{"formula": "AsS", "sg": "Fm-3m", "xc": "HSE06+D3(BJ)", "Fermi-surface average of v_F [10⁵ m/s]": 13.40}
{"formula": "ErNiO2", "sg": "R-3m", "xc": "PBEsol", "remark": "not the ground state", "Fermi-surface average of v_F [10⁵ m/s]": 0.662, "maximum atom-resolved spin moment [μ_B]": 2.707}
{"formula": "NbPt", "sg": "P4/nmm", "case": "lattice parameters set to NbCu values", "xc": "MS-B86bl", "remark": "doubtful", "Fermi-surface average of v_F [10⁵ m/s]": 4.797}
{"formula": "Co2NiW", "sg": "P4/mmm", "xc": "HSE06", "Fermi-surface average of v_F [10⁵ m/s]": 4.545}
{"formula": "AgBi2Sb", "sg": "Pmmm", "xc": "BEEF-vdW", "remark": "doubtful", "Fermi-surface average of v_F [10⁵ m/s]": 7.173}
{"formula": "tetragonal CsO2", "case": "+2.4% biaxial (001) strain at constant perpendicular cell length", "xc": "PBEsol", "Fermi-surface average of v_F [10⁵ m/s]": 0.977, "elastic strain energy [meV/atom]": 3.205, "mean in-plane stress σ_∥ (positive = tensile) [GPa]": 1.155}
{"formula": "B2 AlIr", "sg": "Pm-3m", "case": "-0.75% axial strain in the [001] direction", "xc": "r2SCAN", "remark": "doubtful", "Fermi-surface average of v_F [10⁵ m/s]": 4.411}
{"formula": "Cu2AuSn", "sg": "P4/mmm", "xc": "LDA", "remark": "doubtful", "Fermi-surface average of v_F [10⁵ m/s]": 10.60}
{"formula": "CsCl-type SbY", "sg": "Pm-3m", "xc": "vdW-DF-cx", "remark": "doubtful", "Fermi-surface average of v_F [10⁵ m/s]": 3.306}
{"formula": "BiMg", "sg": "P63/mmc", "case": "lattice parameters set to LiBi values", "xc": "vdW-DF-C09", "Fermi-surface average of v_F [10⁵ m/s]": 8.433}
{"formula": "IrS2", "sg": "R-3m", "xc": "r²SCAN+rVV10", "Fermi-surface average of v_F [10⁵ m/s]": 2.899}
{"formula": "Co3Ir", "sg": "Pm-3m", "xc": "LDA", "Fermi-surface average of v_F [10⁵ m/s]": 3.051, "maximum atom-resolved spin moment [μ_B]": 0.871}